| Compound | Space group | System | Method | Remark | Result |
|---|---|---|---|---|---|
| Ti$_4$C$_5$ | I4/m | fixed Ti$_4$N$_5$ cell | DFT-HSE06 | - | DOS near E$_F$ (about ±0.2 eV) 0.292 states/eV per atom |
| Ti$_2$NbGe$_6$ | C222 | - | r2SCAN-L | - | DOS near E$_F$ (about ±0.2 eV) 0.359 states/eV per atom |
| SnGe5C2 | Cmm2 | - | DFT-r2SCAN | - | DOS near E$_F$ (about ±0.2 eV) 0.116 states/eV per atom |
| MnFe2Si | Fm-3m | -1.5% uniaxial strain along [001] | DFT-HSE06 | - | DOS near E$_F$ (about ±0.2 eV) 0.390 states/eV per atom; electron spin polarization in an energy window around E$_F$ -40.58 %; largest atomic spin magnetic moment 3.984 μ_B |
| FeCo$_2$PdN | P4/mmm | - | PBEsol+SOC | - | DOS near E$_F$ (about ±0.2 eV) 0.947 states/eV per atom; largest atomic spin magnetic moment 2.717 μ_B; largest orbital moment magnitude on any atom 0.063 μ_B |
| V$_2$MoCr | F$\bar{4}$3m | - | HSE03 | - | DOS near E$_F$ (about ±0.2 eV) 0.814 states/eV per atom; average Fermi velocity 5.268 10⁵ m/s |
| Ba$_2$Rh$_2$Zn | R$\bar{3}$m | -1.6% (0001) biaxial strain | r2SCAN+SOC | - | DOS near E$_F$ (about ±0.2 eV) 0.657 states/eV per atom |
| Ta2WCB2 | Amm2 | - | DFT (LDA) | - | DOS near E$_F$ (about ±0.2 eV) 0.549 states/eV per atom |
| hexagonal close-packed Ru | - | uniaxial strain ε = +1% along [1$\bar{1}$00] | DFT-PBEsol | - | DOS near E$_F$ (about ±0.2 eV) 0.788 states/eV per atom; average Fermi velocity 6.600 10⁵ m/s; E$_{strain}$ 2.255 meV atom⁻¹; uniaxial tensile stress (negative in compression) 5.260 GPa |
| Cu2In | Fd-3m | - | DFT (LDA) | - | DOS near E$_F$ (about ±0.2 eV) 0.243 states/eV per atom |
| FeB-type ZrGe | - | - | WC | - | DOS near E$_F$ (about ±0.2 eV) 0.250 states/eV per atom |
| ScPdCu | I4mm | - | DFT-PBEsol | - | DOS near E$_F$ (about ±0.2 eV) 0.614 states/eV per atom; average Fermi velocity 4.013 10⁵ m/s; G$_H$ 36.57 GPa; Hill-averaged Young's modulus 100.2 GPa; elastic stiffness c11 143.2 GPa; elastic stiffness c12 129.2 GPa |
| MgY$_2$S$_3$ | P$\bar{3}$m1 | - | DFT-r2SCAN | - | DOS near E$_F$ (about ±0.2 eV) 0.280 states/eV per atom; direction-averaged Drude plasma frequency 3.501 eV; Drude ħω_p (ab-plane component) 4.215 eV; Drude plasma frequency for light polarized along c 1.116 eV; orientation-averaged ρλ product 24.48 10⁻¹⁶ Ω m²; ρλ figure of merit for basal-plane transport 17.16 10⁻¹⁶ Ω m² |
| VRuGa | I4mm | - | TM | doubtful: the cell isn't fully relaxed | DOS near E$_F$ (about ±0.2 eV) 0.513 states/eV per atom; average Fermi velocity 3.235 10⁵ m/s |
| Hf$_3$Fe$_2$Ni | P4/mmm | uniaxial strain ε = +3% along [100] | OFR2 | - | DOS near E$_F$ (about ±0.2 eV) 0.866 states/eV per atom; uniaxial tensile stress (negative in compression) 6.529 GPa |
| TaRu$_3$ | Pm$\bar{3}$m | - | TM | - | DOS near E$_F$ (about ±0.2 eV) 1.106 states/eV per atom; average Fermi velocity 4.838 10⁵ m/s |
| LaAuZn2Ga | I4mm | - | BLYP | - | DOS near E$_F$ (about ±0.2 eV) 0.506 states/eV per atom |
| SrNiAuCd | R3m | +3% (11$\bar{2}$0) biaxial strain | DFT-r2SCAN | - | DOS near E$_F$ (about ±0.2 eV) 0.433 states/eV per atom; average Fermi velocity 5.547 10⁵ m/s; average in-plane stress (σ$_{xx}$ + σ$_{yy}$)/2 (tensile > 0) 1.925 GPa |
| BaPdAsO6 | P312 | - | DFT-r2SCAN | - | DOS near E$_F$ (about ±0.2 eV) 0.592 states/eV per atom |
| Ba2Ag | I4/mmm | - | DFT-r2SCAN | - | DOS near E$_F$ (about ±0.2 eV) 0.936 states/eV per atom; average Fermi velocity 3.939 10⁵ m/s; direction-averaged Drude plasma frequency 3.285 eV; Drude ħω_p (ab-plane component) 3.357 eV; Drude plasma frequency for light polarized along c 3.136 eV; orientation-averaged ρλ product 21.01 10⁻¹⁶ Ω m² |
| Nb$_2$Ti$_2$CN$_3$ | P2/m | fixed Nb$_2$Mo$_2$CN$_3$ cell | DFT-HSE06 | - | DOS near E$_F$ (about ±0.2 eV) 0.377 states/eV per atom |
| TiMo2NbC2 | Pm | - | TM | - | DOS near E$_F$ (about ±0.2 eV) 0.417 states/eV per atom |
| ZrRh$_2$Cu | P4/mmm | - | DFT-PBEsol | - | DOS near E$_F$ (about ±0.2 eV) 0.854 states/eV per atom; average Fermi velocity 3.015 10⁵ m/s; G$_H$ 91.28 GPa; Hill-averaged Young's modulus 238.8 GPa; elastic stiffness c11 296.5 GPa; elastic stiffness c12 145.6 GPa |
| LaPdGeN | P4/nmm | - | DFT-HSE06 | - | DOS near E$_F$ (about ±0.2 eV) 0.312 states/eV per atom |